At the r²SCAN level, near-interfacial V_O defect with one H atom added, a-HfO2 on a-SiO2 (z = 1.5 Å into amorphous SiO2, with z = 0 at interface 1) (remark: one site in one model; the defect moves or rebonds away from this site; includes a wider rearrangement of the stack; not checked against measurements) shows a binding energy (positive if bound) relative to interstitial H 4.0 Å into the amorphous SiO2 (Fermi level at the CBM of amorphous HfO2) of 1.58 eV.